Si(100)-(2×1), with one Cl on each dimer atom, etch step (*Si)2(*SiCl)Si• + CCl4(g) → (*Si)2(*SiCl)SiCl + CCl3(g) (the dangling bond taking Cl from CCl4), 1.18 nm² cell by r2SCAN+rVV10 → change in outward dipole moment per cell after the reaction step and removal of any gaseous product, relative to the surface before the step -0.04 e Å